[r²SCAN+rVV10] AlB2-type YB2 in P6/mmm, neutral O interstitial, 24-atom cell: DOS near E_F (about ±0.4 eV) = 0.254 states/eV per atom
[DFT (PBEsol)] FeMo in #221: DOS near E_F (about ±0.4 eV) = 1.098 states/eV per atom, electron spin polarization in an energy window around E_F = 36.46 %, maximum local spin moment = 1.785 μB, enthalpy of mixing ΔH_mix with respect to pure Im3̄m molybdenum and Im3̄m iron = 174.0 meV atom⁻¹
[DFT-LDA] WVS₄ in #187, neutral S vacancy (next to 3 W), simulation box of 24 atoms: DOS near E_F (about ±0.4 eV) = 0.431 states/eV per atom, electron spin polarization in an energy window around E_F = -7.02 %, cell spin magnetic moment = 2.133 μB, maximum local spin moment = 0.535 μB
[DFT (PBEsol)] Zr₂TiN₃ in #164, F dopant on a N site (next to 3 Ti and 3 Zr), with 16.7% fluorine: DOS near E_F (about ±0.4 eV) = 0.442 states/eV per atom
[DFT-LDA] fluorite-type CoSi₂ in #225, neutral Si-on-Co antisite defect, simulation box of 24 atoms: DOS near E_F (about ±0.4 eV) = 0.246 states/eV per atom
[r²SCAN+D3(BJ)] Zr₂Pt₃S₃Se₇ in #156, As dopant on a Se site (site 7 of 7), with 14.3% arsenic: DOS near E_F (about ±0.4 eV) = 0.207 states/eV per atom
[vdW-DF2] CaCuP in P63/mmc, Au substituting for Cu, 1 in 8 (remark: doubtful: the average over energy may be far from the value at the Fermi level itself, and can even change the other way): DOS near E_F (about ±0.4 eV) = 0.180 states/eV per atom
[DFT (PBEsol)] Co₃NiFe₈ in #221, In dopant on a Fe site, 1 of 16 replaced: DOS near E_F (about ±0.4 eV) = 0.871 states/eV per atom, electron spin polarization in an energy window around E_F = -46.58 %, cell spin magnetic moment = 50.15 μB, maximum local spin moment = 2.677 μB
[DFT (PBEsol)] ScCo6InN2 in P4/mmm, neutral Sc vacancy, 40-atom cell: DOS near E_F (about ±0.4 eV) = 0.838 states/eV per atom, electron spin polarization in an energy window around E_F = -25.70 %, cell spin magnetic moment = 21.05 μB, maximum local spin moment = 0.972 μB
[DFT (r2SCAN)] ordered Ta₀.₅Nb₀.₅W in #10, neutral Ta vacancy, simulation box of 32 atoms: DOS near E_F (about ±0.4 eV) = 0.684 states/eV per atom
[DFT (r2SCAN)] TiWMoC₂ in #160, neutral H interstitial defect, simulation box of 35 atoms: DOS near E_F (about ±0.4 eV) = 0.541 states/eV per atom
[DFT (PBE)] RhPt2 in P-3m1, Pd substituting for Rh, under +1.5% of biaxial strain in the (0001) plane ({111} on the underlying cubic axes), 11.1% Pd: DOS near E_F (about ±0.4 eV) = 1.668 states/eV per atom